Computed values

bare amorphous HfO2, Cl atom (in Cl3Hf; bonded to Hf; Cl-Hf 2.34 Å) of reacted HfCl4 (split into Cl3Hf (on Hf and O) and Cl (on Hf)), coverage 0.84 per nm² by PBEsol ΔSCF on r2SCAN+rVV10 geometries (remark: not checked against measurements; one small patch, and a learned potential made the glass; other products may be lower) → core-level Cl 2p3/2 binding-energy shift (relative to Cl bonded to Hf in gaseous HfCl4) -2.09 eV
(110) face of silicon whose topmost atoms each carry a single hydrogen atom, Cl atom (bonded to Si of the surface) of reacted ClF3 (split into Cl (on Si) and 3 × F (on Si)), adsorbate coverage of 0.80 per nm² by r2SCAN ΔSCF on r2SCAN+rVV10 geometries (remark: not checked against measurements; other products may be lower) → core-level Cl 2p3/2 binding-energy shift (relative to Cl bonded to 3 F in gaseous ClF3) -9.07 eV, initial-state part of the Cl 2p3/2 shift (relative to Cl bonded to 3 F in gaseous ClF3) -6.06 eV, final-state (screening) part of the Cl 2p3/2 shift (relative to Cl bonded to 3 F in gaseous ClF3) -3.01 eV
AlN(10-10), with one F on each top Al and one H on each top N, Cl atom (bonded to Al of the surface; accepting an H bond from N) of reacted SiH2Cl2 (split into ClFH2Si (with F from the slab, with no bond to the surface) and Cl (on Al)), coverage 1.08 per nm² by r2SCAN ΔSCF on r2SCAN+rVV10 geometries (remark: not checked against measurements; other products may be lower) → core-level Cl 2p3/2 binding-energy shift (relative to Cl bonded to Si in gaseous SiH2Cl2) -1.22 eV, initial-state part of the Cl 2p3/2 shift (relative to Cl bonded to Si in gaseous SiH2Cl2) 0.13 eV, final-state (screening) part of the Cl 2p3/2 shift (relative to Cl bonded to Si in gaseous SiH2Cl2) -1.35 eV
clean (111) surface of rhodium, Cl atom (in Cl3Si; bonded to Si, and to Rh of the surface; one of 2 alike) of the adsorbed product of the step SiCl4 → SiCl3* + Cl*, adsorbate coverage of 1.01 per nm² by PBEsol ΔSCF on r2SCAN+rVV10 geometries (remark: not checked against measurements; the product may have lower forms) → core-level Cl 2p3/2 binding-energy shift (relative to Cl bonded to Si in gaseous SiCl4, after adding the adsorbate-free surface's work function) -2.37 eV
α-cristobalite SiO₂(101) slab with single (Q3) silanols at a coverage of 4.9 nm⁻², Cl atom (bonded to Al; accepting 2 H bonds from O) of intact adsorbed AlEt2Cl, adsorbate coverage of 0.61 per nm² by r2SCAN ΔSCF on r2SCAN+rVV10 geometries (remark: not checked against measurements) → core-level Cl 2p3/2 binding-energy shift (relative to Cl bonded to Al in gaseous AlEt2Cl) -0.66 eV, initial-state part of the Cl 2p3/2 shift (relative to Cl bonded to Al in gaseous AlEt2Cl) 0.09 eV, final-state (screening) part of the Cl 2p3/2 shift (relative to Cl bonded to Al in gaseous AlEt2Cl) -0.75 eV
clean (111) surface of copper, Cl atom (bonded to Al, and to Cu of the surface; one of 2 alike) of intact adsorbed AlMeCl2, adsorbate coverage of 1.14 per nm² by RPBE ΔSCF on r2SCAN+rVV10 geometries (remark: not checked against measurements) → core-level Cl 2p3/2 binding-energy shift (relative to Cl bonded to Al in gaseous AlMeCl2, after adding the adsorbate-free surface's work function) -2.60 eV
β-Si₃N₄ (0001) surface without adsorbates, Cl atom (bonded to Si of the surface; one of 2 alike) of reacted Cl2 (split into 2 × Cl (on Si)), adsorbate coverage of 0.67 per nm² by PBEsol ΔSCF on r2SCAN+rVV10 geometries (remark: not checked against measurements; the surface is metastable, as it has a lower form; other products may be lower) → core-level Cl 2p3/2 binding-energy shift (relative to Cl bonded to Cl in gaseous Cl2) -3.51 eV
(0001) face of ruthenium with 25% of its hcp hollows filled by oxygen in a 2×2 superstructure, Cl atom (bonded to W, and to Ru of the surface) of intact adsorbed WOCl4, adsorbate coverage of 0.99 per nm² by r2SCAN ΔSCF on r2SCAN+rVV10 geometries (remark: not checked against measurements; at best metastable, as a reacted form is lower) → core-level Cl 2p3/2 binding-energy shift (relative to Cl bonded to W in gaseous WOCl4, after adding the adsorbate-free surface's work function) -2.71 eV, initial-state part of the Cl 2p3/2 shift (relative to Cl bonded to W in gaseous WOCl4, after adding the adsorbate-free surface's work function) -0.34 eV, final-state (screening) part of the Cl 2p3/2 shift (relative to Cl bonded to W in gaseous WOCl4, after adding the adsorbate-free surface's work function) -2.37 eV
ZnO(0001) (wurtzite, hydroxylated, 5.6 bridging OH/nm²), Cl atom (bonded to B, and to Zn of the surface; one of 2 alike) of intact adsorbed BCl3, adsorbate coverage of 0.92 per nm² by PBEsol ΔSCF on r2SCAN+rVV10 geometries (remark: not checked against measurements; the slab has an unscreened polarization field; at best metastable, as a reacted form is lower; a bond of the surface opens) → core-level Cl 2p3/2 binding-energy shift (relative to Cl bonded to B in gaseous BCl3) -5.13 eV
(0001) face of hexagonal-phase La₂O₃ after hydroxylation, with OH at an areal density of 10.0 nm⁻², Cl atom (bonded to La of the surface; accepting 4 H bonds from O) of reacted SiCl4 (split into Cl3Si (on O) and Cl (on La)), adsorbate coverage of 0.83 per nm² by PBEsol ΔSCF on r2SCAN+rVV10 geometries (remark: not checked against measurements; one of several forms of this termination; the surface is metastable, as it has a lower form; other products may be lower; a little less sure, as it converged slowly) → core-level Cl 2p3/2 binding-energy shift (relative to Cl bonded to Si in gaseous SiCl4) -5.50 eV